CuCd$_2$InS$_4$ (#121) by vdW-DF3-opt1 → formation energy per atom -0.63 eV atom⁻¹
AuAsTe$_4$ (#12) by DFT-PBEsol (remark: without LO-TO splitting) → highest Γ-point phonon frequency 159 cm-1
YSc$_2$InN$_4$ (#65), Cd substitutional on In (Cd$_{In}$), substitution level 1/6 by DFT-PBEsol → M$_{tot}$ per cell 1 Bohr magnetons, maximum local spin moment 0.128 Bohr magnetons
Nb$_2$O$_3$ (#15) by DFT-r2SCAN → density of states within about 0.4 eV of the Fermi energy 0.244 states/eV per atom